monoclinic Cu2SiS3 (space group Cc), (010) surface, slab: large
functional: the study of adsorption in HSE06+D4 (starting from r2SCAN's structures)
remark: at this coverage
ΔE_ads of H (HSE06-D4): 0.23 eV

Pd8Te (space group I4/mmm), (301) surface
functional: RPBE
E_ads(C) from RPBE: 2.23 eV

(31-42)-oriented KIn3Cl4 surface (space group R3m)
functional: r2SCAN+rVV10
surface energy: 0.25 J/m²

Zr4In2C3Bi2 (space group P-3m1)
functional: r2SCAN+rVV10
theoretical density: 7.97 g/cm³
E_hull (compound itself excluded from the hull): 32 meV atom⁻¹
cohesive energy Ec: 5.90 eV atom⁻¹
density of states at the Fermi level: 0.31 per eV per atom

(10-10)-oriented NaRhS2 surface (space group P-3m1)
functional: DFT (r2SCAN)
surface energy: 0.83 J/m²

(1 0 -1)-oriented CsRbGdLuO4 surface (space group P2/m)
functional: r2SCAN+rVV10
surface energy: 0.68 J/m²

RhPt4Ga2 (space group Ibam)
functional: DFT (r2SCAN)
V/N: 15.0 Å³ per atom

Sc6V7W2N5 (space group P4/nmm)
functional: DFT (r2SCAN)
magnetic moment: 0.00 Bohr magnetons per atom